Simulation summary

BEEF-vdW run on LiGaGe (P63mc), compare: structure finished: formation energy calculated with the BEEF-vdW functional = -0.240 eV/atom, BEEF-vdW ensemble standard deviation of the formation energy = 0.074 eV/atom, uncertainty in the energy above the trial's reported lower-energy polymorph = 25 meV atom⁻¹, fraction of the ensemble placing it below the lower-energy structure in its trial report = 19 %